{"compound": "monoclinic Ni₁₀WCr", "space_group": "Cm, no. 8", "method": "r2SCAN", "remark": "doubtful: it includes the strain energy of another functional's geometry", "E_f [eV atom⁻¹]": 0.07}
{"compound": "rhombohedral Nb₂Ba₃O₈", "space_group": "R3̄m, no. 166", "system": "fixed Sr₃Nb₂O₈ cell", "method": "r2SCAN", "computed band-gap energy [eV]": 5.27}
{"compound": "monoclinic Pt₅S", "space_group": "C2/m, no. 12", "method": "HSE06", "remark": "without LO-TO splitting", "top zone-centre optical mode [cm-1]": 430}
{"compound": "orthorhombic NiPtRhOs", "space_group": "Pmmm, no. 47", "method": "PBEsol", "mean atomic volume [A^3/atom]": 13.3}
{"compound": "tetragonal RuPd₆Fe", "space_group": "P4/mmm, no. 123", "method": "MACE-MPA-0 (machine-learned potential)", "E_f [eV atom⁻¹]": 0.05}
{"compound": "Mg3HgS4", "space_group": "Pmm2", "method": "HSE06", "mean atomic volume [A^3/atom]": 23.4}
{"compound": "LiCoSe2", "space_group": "R-3m", "method": "PBEsol", "mean atomic volume [A^3/atom]": 16.4}
{"compound": "tetragonal BiAg₃Se₄", "space_group": "I4̄2m, no. 121", "system": "under biaxial strain of +1.2% in the (001) plane", "method": "HSE06", "computed band-gap energy [eV]": 0.00}
{"compound": "trigonal Sn₃S₄SeTe", "space_group": "P3m1, no. 156", "method": "LAK", "density of states within about 0.2 eV of the Fermi energy [states/eV per atom]": 0.151}
{"compound": "rhombohedral MgCd₄STe₄", "space_group": "R3m, no. 160", "method": "GW (G0W0@r²SCAN)", "computed band-gap energy [eV]": 1.34}
{"compound": "Mg2Hg4SSe5", "space_group": "P3m1", "system": "-3% biaxial strain in the (0001) plane, other dimensions held", "method": "r²SCAN-L", "E_strain [meV/atom]": 18.05, "mean in-plane stress (negative in compression) [GPa]": -3.543}
{"compound": "cubic SnCd₃O", "space_group": "Pm3̄m, no. 221", "method": "OFR2", "density of states within about 0.2 eV of the Fermi energy [states/eV per atom]": 0.381}
{"compound": "orthorhombic Pb₅S₃Se₂", "space_group": "Immm, no. 71", "method": "HSE06", "remark": "doubtful", "harmonic average of the effective mass of holes over crystal directions [m₀]": 0.124}
{"compound": "hexagonal PdZrSi", "space_group": "P6̄2m, no. 189", "method": "PET-OMat-S (machine-learned potential)", "Voigt–Reuss–Hill shear modulus [GPa]": 70.13, "aggregate Young's modulus Y (VRH) [GPa]": 182.1, "c11 [GPa]": 228.3, "c12 [GPa]": 107.8, "c13 [GPa]": 117.1, "c33 [GPa]": 214.1}
{"compound": "tetragonal Ga₂Ir₃Ta", "space_group": "P4/mmm, no. 123", "system": "5 GPa", "method": "r2SCAN", "c33 [GPa]": 425.5, "c44 [GPa]": 139.2, "polycrystalline Poisson's ratio ν (Hill average)": 0.308, "polycrystalline longitudinal sound velocity [km/s]": 5.139, "transverse sound velocity vt of the polycrystalline aggregate [km/s]": 2.706, "Debye temperature from elastic constants [K]": 372.1}
{"compound": "monoclinic C₄Cl₆", "space_group": "C2/m, no. 12", "method": "r²SCAN+D3(BJ)", "effective mass of electrons [m₀]": 1.73}